Simulation summary

1. a-Nb₀.₅₄Hf₀.₄₆O₂.₂₇: r²SCAN+rVV10 (remark: a learned potential made the glass; this method failed its lab check; its conductivities tend to be low) Allen-Feldman thermal conductivity (600 K) 0.886 W/(m K)
2. a-Ge₂₉S₆₄Te₇: r²SCAN+rVV10 (remark: a learned potential made the glass; its conductivities tend to be high) Cahill-Pohl minimum thermal conductivity at 300 K 0.32 W/(m K), Cahill-Pohl minimum thermal conductivity at high temperature 0.33 W/(m K), longitudinal speed of sound 2.62 km/s, transverse speed of sound 1.44 km/s